Ta₃Al₅ (P4/mmm, no. 123), Si-for-Al substitution (next to 8 Al and 4 Ta), with 20% silicon
functional: DFT-PBEsol
mean density of states in a window of roughly ±0.4 eV centred on EF: 0.500 states/eV per atom

Ti₂P (P31m, no. 157), Se-for-P substitution (site 2 of 2), 1 in every 9 substituted
functional: DFT-PBEsol
remark: doubtful
mean density of states in a window of roughly ±0.4 eV centred on EF: 0.802 states/eV per atom

Ir₂PdCuB₂ (Cc, no. 9)
functional: vdW-DF-cx
mean density of states in a window of roughly ±0.4 eV centred on EF: 0.352 states/eV per atom

In₃AlN₂P₂ (Cmm2, no. 35), Hg-for-In substitution (site 2 of 2), with 16.7% mercury
functional: DFT-PBE
mean density of states in a window of roughly ±0.4 eV centred on EF: 0.161 states/eV per atom

NbSi2C3 (P3m1), Y substituting for Nb, 11.1% Y
functional: RPBE
mean density of states in a window of roughly ±0.4 eV centred on EF: 0.304 states/eV per atom

TiAl₂ (Cmmm, no. 65), neutral O interstitial, 36-atom supercell
functional: SCAN
mean density of states in a window of roughly ±0.4 eV centred on EF: 0.446 states/eV per atom

TaIrCo₂ (P4/mmm, no. 123), Ag-for-Ir substitution, 1 in every 8 substituted
functional: DFT-PBEsol
mean density of states in a window of roughly ±0.4 eV centred on EF: 0.896 states/eV per atom

CrMoAs₂I₂, atomically thin sheet
functional: DFT (LDA)
remark: doubtful: the cells may differ in a second way, such as a distortion that only some of them made, so their differences needn't come from the stated change
mean density of states in a window of roughly ±0.4 eV centred on EF: 0.537 states/eV per atom
spin polarization near the Fermi level: 10.74 %
maximum site-projected spin moment: 2.490 Bohr magnetons

SnMoS2Se2 (P3m1), Sb substituting for Sn, 1 in 4
functional: r²SCAN+rVV10
mean density of states in a window of roughly ±0.4 eV centred on EF: 0.208 states/eV per atom

In₂Al₂Ga₄As₅N₃ (Pm, no. 6)
functional: DFT-PBEsol
mean density of states in a window of roughly ±0.4 eV centred on EF: 0.094 states/eV per atom
formation energy referenced to the Pm phases of In₂Ga₆As₅N₃ and In₂Al₆As₅N₃: 20.94 meV/atom

C15 CaPt2 (Fd-3m), Hf substituting for Ca, 1 in 8
functional: optB88-vdW
mean density of states in a window of roughly ±0.4 eV centred on EF: 0.617 states/eV per atom

tetragonal dimanganese arsenide, Ge-for-As substitution, 1 in every 8 substituted
functional: DFT-PBE
mean density of states in a window of roughly ±0.4 eV centred on EF: 0.680 states/eV per atom
spin polarization near the Fermi level: -26.32 %
net magnetic moment of the simulation cell (spin only): 40.66 Bohr magnetons
maximum site-projected spin moment: 3.077 Bohr magnetons

Hf₂TiCN₂ (P3m1, no. 156), B-for-C substitution, 1 in every 4 substituted
functional: DFT-r2SCAN
mean density of states in a window of roughly ±0.4 eV centred on EF: 0.271 states/eV per atom

TaMoN₂ (P3m1, no. 156), C-for-N substitution (site 2 of 4), 1 in every 16 substituted
functional: r²SCAN+rVV10
mean density of states in a window of roughly ±0.4 eV centred on EF: 0.277 states/eV per atom

TaW₂ (Fmmm, no. 69), neutral Ta-site vacancy, biaxially strained by -1.2% in the (001) plane ({110} in cubic notation), cell of 36 atoms
functional: DFT-r2SCAN
mean density of states in a window of roughly ±0.4 eV centred on EF: 0.514 states/eV per atom

LiPdGa₂ (Fm-3m, no. 225), neutral Li-site vacancy, 32-atom supercell
functional: DFT-PBEsol
mean density of states in a window of roughly ±0.4 eV centred on EF: 0.250 states/eV per atom

TiV₃O₈ (Cmmm, no. 65), neutral Ti antisite on the vanadium site (site 1 of 2), 24-atom supercell
functional: revPBE
mean density of states in a window of roughly ±0.4 eV centred on EF: 0.374 states/eV per atom
spin polarization near the Fermi level: 90.48 %
net magnetic moment of the simulation cell (spin only): 5 Bohr magnetons
maximum site-projected spin moment: 1.044 Bohr magnetons

Ta₃Sn (Pm-3n, no. 223)
functional: DFT-PBEsol
remark: doubtful
mean density of states in a window of roughly ±0.4 eV centred on EF: 0.920 states/eV per atom

FePt2Ni (P4/mmm), Mn substituting for Fe, 25% Mn
functional: DFT-PBE
remark: doubtful
mean density of states in a window of roughly ±0.4 eV centred on EF: 0.863 states/eV per atom
net magnetic moment of the simulation cell (spin only): 19.38 Bohr magnetons
maximum site-projected spin moment: 3.710 Bohr magnetons

RhCo (R-3m, no. 166), neutral Co antisite on the Rh site, 32-atom supercell
functional: RPBE
mean density of states in a window of roughly ±0.4 eV centred on EF: 1.335 states/eV per atom
spin polarization near the Fermi level: -38.48 %
net magnetic moment of the simulation cell (spin only): 40.61 Bohr magnetons
maximum site-projected spin moment: 1.945 Bohr magnetons

SnSi4GeC4 (Cm)
functional: DFT-PBE
mean density of states in a window of roughly ±0.4 eV centred on EF: 0.099 states/eV per atom
formation energy referenced to the Cm phases of SnSi₄Ge₅ and SnSi₄C₅: 194.1 meV/atom

Fe₂PdNi (P4/mmm, no. 123), Co-for-Ni substitution, with 25% cobalt
functional: DFT-r2SCAN
mean density of states in a window of roughly ±0.4 eV centred on EF: 0.662 states/eV per atom
spin polarization near the Fermi level: -60.10 %
net magnetic moment of the simulation cell (spin only): 28.2 Bohr magnetons
maximum site-projected spin moment: 2.992 Bohr magnetons

Ga₁₃C₂ (R-3m, no. 166), neutral H interstitial, 30-atom supercell
functional: MS2
mean density of states in a window of roughly ±0.4 eV centred on EF: 0.203 states/eV per atom

WSiC₂ (P6₃mc, no. 186), neutral H interstitial, 32-atom supercell
functional: DFT-PBE
mean density of states in a window of roughly ±0.4 eV centred on EF: 0.387 states/eV per atom

Ta₂NbSb (Ama2, no. 40)
functional: WC
mean density of states in a window of roughly ±0.4 eV centred on EF: 0.506 states/eV per atom

Ta₂VC₃ (P-3m1, no. 164), neutral vanadium antisite on the Ta site, 24-atom supercell
functional: DFT-PBEsol
mean density of states in a window of roughly ±0.4 eV centred on EF: 0.403 states/eV per atom

WMoO2S2 (P-6m2), In substituting for Mo, under -1% of biaxial strain in the (0001) plane (on the ordered crystal's own axes), 1 in 4
functional: DFT (LDA)
remark: doubtful
mean density of states in a window of roughly ±0.4 eV centred on EF: 0.269 states/eV per atom

Si₃GeSn₂ (P3m1, no. 156), neutral Si interstitial, 24-atom supercell
functional: revTPSS
mean density of states in a window of roughly ±0.4 eV centred on EF: 0.187 states/eV per atom

TaWS₂Se₂ (P3m1, no. 156)
functional: rSCAN
mean density of states in a window of roughly ±0.4 eV centred on EF: 0.342 states/eV per atom

Hf₂Ni₂Al (P4/mbm, no. 127)
functional: BLYP
mean density of states in a window of roughly ±0.4 eV centred on EF: 0.623 states/eV per atom

zinc-blende Sn₀.₅Ge₀.₅, neutral Ge-site vacancy, 32-atom supercell
functional: DFT-PBEsol
mean density of states in a window of roughly ±0.4 eV centred on EF: 0.264 states/eV per atom

6R-CaSi2 (R-3m), Sr substituting for Ca, 1 in 8
functional: DFT-PBEsol
mean density of states in a window of roughly ±0.4 eV centred on EF: 0.185 states/eV per atom